Computed values

r2SCAN meta-GGA gives Ni2HfAl in P63/mmc (remark: metallic, and in good metals electrons carry most of the heat) a B/G ratio of 2.26, a longitudinal speed of sound of 5.34 km s⁻¹, a vt of 2.82 km s⁻¹, a mean sound velocity vm of 3.15 km s⁻¹, a Debye temperature θD of 387 K and a minimum lattice thermal conductivity of 1.0 W/m·K. In experiments on Ni2HfAl (Heusler, Fm-3m), the Debye temperature is 287 K. r2SCAN+rVV10 shifted to the HSE06 gap gives AlAsBr6 in C2/m a RI (long-wavelength limit) of 2.01, an ion-clamped dielectric constant of 4.05, a 589 nm refractive index of 2.11, a long-wavelength birefringence of 0.121, a 589 nm birefringence of 0.170 and an Abbe number of 14. r2SCAN meta-GGA predicts that alpha-ZrPt has an ε2^inter(3 eV) of 12 and an ε2^inter(5 eV) of 11. r2SCAN+U predicts that CoGaF5 in C2/c (remark: elastically unstable) has an elastic stiffness constant C44 of -7.7 GPa, an elastic stiffness constant C55 of 69.0 GPa, an elastic stiffness constant C66 of 1.0 GPa, an elastic stiffness constant C15 of 58.8 GPa, an elastic stiffness constant C25 of -22.7 GPa and an elastic stiffness constant C35 of -13.3 GPa. r2SCAN+rVV10 gives Y2MgP in R-3m a ρλ along the worst axis of 48.4 ×10⁻¹⁶ Ω m². r2SCAN meta-GGA predicts that La2AgPtO6 in C2/m has a maximum sphere-projected spin moment of 0.34 Bohr magnetons. HSE06 hybrid DFT predicts that MgCoF6 in R-3 has a magnitude of the largest Co magnetic moment within atomic spheres of 0.91 Bohr magnetons. r2SCAN+U gives ZnNiMnF6 in P-31c a formation energy per atom of -2.61 eV/atom.